First-principles data

1. V2AlC (P63/mmc), interstitial N, most stable site, N next to 3 Al and 2 V: r2SCAN meta-GGA vibrational energy ħω of N in the fixed host (lowest of three modes) 62 meV, vibrational energy ħω of N in the fixed host (middle of three modes) 79 meV, vibrational energy ħω of N in the fixed host (highest of three modes) 79 meV
2. the second transition state in the aqueous cleavage of the Si-O bond of Si(OH)F2-OSiH3 (a cluster model of SiO2) by water, 4 further explicit waters, in pure water, associative path; at this point: H transfer: ωB97M-V/SMD//B3LYP-D4 Si-O Wiberg bond order (bond to the leaving group) 0.65, intrinsic atomic orbital charge on the central Si 1.96 e, intrinsic atomic orbital charge on the leaving O -1.01 e
3. gas-phase protolysis of cobalt acetylacetonate, Co(acac)2 + CH₃OH → Co(CH₃O)(acac) + Hacac, Hacac: acetylacetone (enol), acac: acetylacetonate: PBE0-D3(BJ)//ωB97X-D3(BJ) (remark: the same calculation in ωB97M-V missed its lab check on transition metals' reaction enthalpies) reaction enthalpy at 298 K 116.9 kJ/mol
4. hafnium zirconate (Pc, No. 7), complex formed by substitutional carbon on the oxygen site and substitutional tantalum on the hafnium site (CO–TaHf), polar orthorhombic phase, alternating Hf/Zr (001) layers, charge state -1, O site coordinated by 2 Hf (2.12–2.24 Å) and 2 Zr (2.15–2.26 Å): r2SCAN meta-GGA (remark: such values missed their lab check) initial-state O 1s binding-energy shift from the perfect crystal (one atom 2.2 Å from the defect's centre) -0.10 eV, initial-state O 1s binding-energy shift from the perfect crystal (mean over 2 atoms 2.3 Å from the defect's centre) -0.02 eV, initial-state O 1s binding-energy shift from the perfect crystal (one atom 2.5 Å from the defect's centre) 0.11 eV, initial-state O 1s binding-energy shift from the perfect crystal (one atom 2.7 Å from the defect's centre) 0.02 eV, initial-state O 1s binding-energy shift from the perfect crystal (one atom 3.0 Å from the defect's centre) -0.26 eV, initial-state O 1s binding-energy shift from the perfect crystal (one atom 3.2 Å from the defect's centre) -0.27 eV
5. trigonal divanadium nitride (P3̄1m, No. 162), Liᵢ migration: r2SCAN meta-GGA Bader charge of Li (at the transition state) 0.79 e, magnetic moment of Li (at the transition state) 0 μB, relaxation volume (at the transition state) 8.7 Å³, shortest Li-N distance (at the transition state) 1.89 Å, shortest Li-V distance (at the transition state) 1.99 Å
6. freestanding HfO₂ membrane with (001) faces and 6 cation layers, derived from the tetragonal P42/nmc polymorph, HF adsorbed on both surfaces at 1 per 25 Å² each, indexed to lattice parameters 3.6, 3.6 and 5.2 Å: one-shot HSE06 on r2SCAN+rVV10 orbitals and geometries (remark: not checked against measurements; the film left that phase as it relaxed, and what it became depends on the search; the bare film is only metastable) energy change from the bare film (per HF taken up, negative if favorable) -2.610 eV
7. (101) face of α-cristobalite (SiO₂) bearing 4.9 single silanols (≡Si–OH) per square nanometre, reaction Zn-O-H* + AlMe3 → Zn-O-AlMe2* + CH4 (next cycle's ligand exchange; following O-H* + ZnMe2 → O-ZnMe* + CH4 and then O-ZnMe* + H2O → O-Zn(OH)* + CH4; the grafted Zn is bonded to one O and one OH of the surface), 1.63 nm² supercell: transition-state theory on HSE06-D3(BJ)//r2SCAN+rVV10 with a ωB97M-V cluster correction (remark: r2SCAN+rVV10 missed its lab check on barriers) log10 of the rate constant of crossing the barrier in s⁻¹ (from the adsorbed state, 100 °C) -2.4, log10 of the rate constant of crossing the barrier in s⁻¹ (from the adsorbed state, 200 °C) 1.0, log10 of the rate constant of crossing the barrier in s⁻¹ (from the adsorbed state, 300 °C) 3.3, log10 of the rate constant of crossing the barrier in s⁻¹ (from the adsorbed state, 400 °C) 4.8
8. substitutional Cl at the O site in amorphous InGaZnO₄, where the host O had one 1.96 Å bond to Zn and two bonds to In of 2.03 and 2.08 Å: DD-PBE0 (remark: a learned potential made the glass; not checked against measurements; one site in one model) Fermi level, counted upwards from the conduction band minimum, at which the ion takes two electrons and parts into a neutral O vacancy and a distant ion (charge +1) -0.23 eV
9. clean (110) facet of NiAl, ordered monolayer of the phosphonic acid C10H6F17O3P (R-PO(OH)2 → RPO3H* + ½ H2, R = 1H,1H,2H,2H-perfluorodecyl), 2.47 × 10¹⁴ molecules/cm², 2 per cell: r2SCAN+rVV10 on rev-vdW-DF2 geometries (remark: not checked against measurements) reaction energy per molecule (from the uncoated surface and the gas, negative if favourable) -3.06 eV, work function of the uncoated surface 4.85 eV
10. cubic ruthenium monosilicide (Pm3̄m, No. 221), freestanding (100) thin film (t = 3.06 nm), atomic layers: 21, termination: Si on both faces: r2SCAN meta-GGA (remark: this method missed its lab check on elements' work functions) work function 5.56 eV
11. ZrO₂:Pr (Pca2₁, 6.25% cation-site substitution, 1.56% of O sites vacant for charge balance), no applied stress, one quasirandom Zr₃₀Pr₂O₆₃ supercell, single-domain homogeneous reversal, Pbcm-mediated, O crossing from one side of the cation planes to the other: r2SCAN+rVV10 (remark: not checked against measurements) switching barrier 124.1 meV per formula unit, energy of the reversed state relative to the start, with the dopants left in place 4.6 meV per formula unit, spontaneous polarization (half the charge switched along c) 65.4 μC/cm²
12. interstitial O near the interface of amorphous HfO2 on amorphous In3GaZn2O8, 0.5 Å into the amorphous In3GaZn2O8 from interface 2, bonded to 1 Hf + 1 O + 2 Zn at charge 0, bonded to 2 Hf + 1 Zn at charge -2: r2SCAN meta-GGA (remark: one site in one model; one charge is only metastable; the glass itself may hold the carrier; includes a wider rearrangement of the stack; the defect moves or rebonds away from this site; the same calculation in HSE06 missed its lab check) transition level above valence band of amorphous In3GaZn2O8 (0/-1) 1.84 eV, transition level above valence band of amorphous In3GaZn2O8 (-1/-2) -0.42 eV